Si(100)-(2×1), with one Cl on each dimer atom, one impact of a neutral 15 eV Ar atom, incident along the normal, aimed at a point 0.1 Å from the middle of the widest gap between the top atoms, on a line that passes 1.90 Å from Si 1.2 Å below the top and 0.15 Å from Si 2.5 Å below the top, slab at 0 K
functional: r2SCAN molecular dynamics
remark: not checked against measurements; the total energy wasn't well conserved; one trajectory, not a mean
outgoing kinetic energy of the scattered argon projectile: 1.31 eV
E_f/E_i of the scattered Ar: 8.7 %

rearranged a-Si3N4 + F + NH system, one impact of a neutral 25 eV Ar atom, incident along the normal, on a line that passes 0.33 Å from H 1.0 Å below the top and 0.78 Å from N 1.8 Å below the top, slab at 0 K
functional: r2SCAN molecular dynamics
remark: not checked against measurements; the total energy wasn't well conserved; one trajectory, not a mean; a learned potential made the glass
outgoing kinetic energy of the scattered argon projectile: 1.61 eV
E_f/E_i of the scattered Ar: 6.4 %